Simulation summary

| Formula | Symmetry | Theory | Electronic density of states near the Fermi level (within about 0.4 eV) [states/eV per atom] | Spin polarization near E_F [%] | Highest spin moment of any atom [Bohr magnetons] | ScPdAgZn–ScCoAgZn mixing energy (F-43m endmembers as reference) [meV per atom] |
|---|---|---|---|---|---|---|
| Sc3Co2PdAg3Zn3 | Imm2 | DFT (PBEsol) | 0.641 | -3.93 | 0.426 | -2.925 |